Fe1 Ho1 Si1 (P4/nmm, no. 129) was studied in r2SCAN meta-GGA, where its spectral reflectance R(λ) at 450 nm equals 40 %, its spectral reflectance R(λ) at 550 nm equals 41 %, its spectral reflectance R(λ) at 633 nm equals 48 % and its spectral reflectance R(λ) at 650 nm equals 49 %.
As1 Ni4 Sb3 Sr2 (P4̄m2, no. 115) was studied in r2SCAN meta-GGA, where its spectral reflectance R(λ) at 450 nm equals 30 %, its spectral reflectance R(λ) at 550 nm equals 38 %, its spectral reflectance R(λ) at 633 nm equals 49 % and its spectral reflectance R(λ) at 650 nm equals 50 %.
Within r2SCAN meta-GGA, Ba1 Ga2 Si2 Sr1 (P6₃/mmc, no. 194) is found to have a spectral reflectance R(λ) at 450 nm of 40 %, a spectral reflectance R(λ) at 550 nm of 41 %, a spectral reflectance R(λ) at 633 nm of 33 % and a spectral reflectance R(λ) at 650 nm of 33 %.
Within r2SCAN meta-GGA, Al5 Pd2 Sr1 (Immm, no. 71) is found to have a spectral reflectance R(λ) at 450 nm of 57 %, a spectral reflectance R(λ) at 550 nm of 53 %, a spectral reflectance R(λ) at 633 nm of 56 % and a spectral reflectance R(λ) at 650 nm of 56 %.
Within r2SCAN meta-GGA, O1 Sc1 Ta1 Zr2 (P4/mmm, no. 123) is found to have a spectral reflectance R(λ) at 450 nm of 56 %, a spectral reflectance R(λ) at 550 nm of 59 %, a spectral reflectance R(λ) at 633 nm of 59 % and a spectral reflectance R(λ) at 650 nm of 59 %.
Within r2SCAN meta-GGA, Ag1 La2 Si3 (Imm2, no. 44) is found to have a spectral reflectance R(λ) at 450 nm of 46 %, a spectral reflectance R(λ) at 550 nm of 46 %, a spectral reflectance R(λ) at 633 nm of 50 % and a spectral reflectance R(λ) at 650 nm of 50 %.
Al3 Ta2 (C2/m, no. 12) was studied in r2SCAN meta-GGA, where its spectral reflectance R(λ) at 450 nm equals 48 %, its spectral reflectance R(λ) at 550 nm equals 51 %, its spectral reflectance R(λ) at 633 nm equals 53 % and its spectral reflectance R(λ) at 650 nm equals 54 %.
Mg3Ni2Cu (Cmmm) was studied in r2SCAN meta-GGA, where its spectral reflectance R(λ) at 450 nm equals 62 %, its spectral reflectance R(λ) at 550 nm equals 56 %, its spectral reflectance R(λ) at 633 nm equals 57 % and its spectral reflectance R(λ) at 650 nm equals 58 %.
La4 S8 Y3 (C2/m, no. 12) was studied in r2SCAN+rVV10, where its spectral reflectance R(λ) at 450 nm equals 9 %, its spectral reflectance R(λ) at 550 nm equals 9 %, its spectral reflectance R(λ) at 633 nm equals 30 % and its spectral reflectance R(λ) at 650 nm equals 39 %.
Within r2SCAN meta-GGA, PrCo2P2 (I4/mmm) is found to have a spectral reflectance R(λ) at 450 nm of 37 %, a spectral reflectance R(λ) at 550 nm of 41 %, a spectral reflectance R(λ) at 633 nm of 43 % and a spectral reflectance R(λ) at 650 nm of 46 %.
Ta4RhIr3 (Pmmm) was studied in r2SCAN meta-GGA, where its spectral reflectance R(λ) at 450 nm equals 57 %, its spectral reflectance R(λ) at 550 nm equals 51 %, its spectral reflectance R(λ) at 633 nm equals 44 % and its spectral reflectance R(λ) at 650 nm equals 42 %.
Ni (I4/mmm, no. 139) was studied in r2SCAN meta-GGA, where its spectral reflectance R(λ) at 450 nm equals 70 %, its spectral reflectance R(λ) at 550 nm equals 65 %, its spectral reflectance R(λ) at 633 nm equals 68 % and its spectral reflectance R(λ) at 650 nm equals 69 %.
Within r2SCAN meta-GGA, Ba2 In4 Pd1 Rh1 (Amm2, no. 38) is found to have a spectral reflectance R(λ) at 450 nm of 48 %, a spectral reflectance R(λ) at 550 nm of 48 %, a spectral reflectance R(λ) at 633 nm of 51 % and a spectral reflectance R(λ) at 650 nm of 51 %.
Mg2 Pt1 Zn6 (C2/m, no. 12) was studied in r2SCAN meta-GGA, where its spectral reflectance R(λ) at 450 nm equals 67 %, its spectral reflectance R(λ) at 550 nm equals 67 %, its spectral reflectance R(λ) at 633 nm equals 69 % and its spectral reflectance R(λ) at 650 nm equals 69 %.
Sc3 Se6 Y2 (C2/m, no. 12) was studied in r2SCAN meta-GGA, where its spectral reflectance R(λ) at 450 nm equals 20 %, its spectral reflectance R(λ) at 550 nm equals 10 %, its spectral reflectance R(λ) at 633 nm equals 9 % and its spectral reflectance R(λ) at 650 nm equals 11 %.
Within r2SCAN meta-GGA, Ge1 Rh4 Zn2 Zr1 (P4/mmm, no. 123) is found to have a spectral reflectance R(λ) at 450 nm of 54 %, a spectral reflectance R(λ) at 550 nm of 53 %, a spectral reflectance R(λ) at 633 nm of 50 % and a spectral reflectance R(λ) at 650 nm of 49 %.
Within r2SCAN meta-GGA, C1 S2 Sc3 (Immm, no. 71) is found to have a spectral reflectance R(λ) at 450 nm of 31 %, a spectral reflectance R(λ) at 550 nm of 31 %, a spectral reflectance R(λ) at 633 nm of 26 % and a spectral reflectance R(λ) at 650 nm of 25 %.
Ca2Pt4AlSi3 (P-4m2) was studied in r2SCAN meta-GGA, where its spectral reflectance R(λ) at 450 nm equals 45 %, its spectral reflectance R(λ) at 550 nm equals 59 %, its spectral reflectance R(λ) at 633 nm equals 65 % and its spectral reflectance R(λ) at 650 nm equals 66 %.
Within r2SCAN meta-GGA, Au3 In2 Sr2 (Cmcm, no. 63) is found to have a spectral reflectance R(λ) at 450 nm of 52 %, a spectral reflectance R(λ) at 550 nm of 53 %, a spectral reflectance R(λ) at 633 nm of 54 % and a spectral reflectance R(λ) at 650 nm of 55 %.
Within r2SCAN meta-GGA, Cu1 Rh2 Zn1 (C2/m, no. 12) is found to have a spectral reflectance R(λ) at 450 nm of 59 %, a spectral reflectance R(λ) at 550 nm of 66 %, a spectral reflectance R(λ) at 633 nm of 68 % and a spectral reflectance R(λ) at 650 nm of 69 %.
Nb3 S6 Sr1 (P6₃/mcm, no. 193) was studied in r2SCAN meta-GGA, where its spectral reflectance R(λ) at 450 nm equals 38 %, its spectral reflectance R(λ) at 550 nm equals 34 %, its spectral reflectance R(λ) at 633 nm equals 32 % and its spectral reflectance R(λ) at 650 nm equals 31 %.
YAgGa6 (P4/mmm) was studied in r2SCAN meta-GGA, where its spectral reflectance R(λ) at 450 nm equals 65 %, its spectral reflectance R(λ) at 550 nm equals 62 %, its spectral reflectance R(λ) at 633 nm equals 62 % and its spectral reflectance R(λ) at 650 nm equals 62 %.
Within r2SCAN meta-GGA, MgTa4Ru5 (P4/mmm) is found to have a spectral reflectance R(λ) at 450 nm of 54 %, a spectral reflectance R(λ) at 550 nm of 53 %, a spectral reflectance R(λ) at 633 nm of 48 % and a spectral reflectance R(λ) at 650 nm of 48 %.
Cu1 Pd1 Y1 (C2/m, no. 12) was studied in r2SCAN meta-GGA, where its spectral reflectance R(λ) at 450 nm equals 51 %, its spectral reflectance R(λ) at 550 nm equals 51 %, its spectral reflectance R(λ) at 633 nm equals 51 % and its spectral reflectance R(λ) at 650 nm equals 52 %.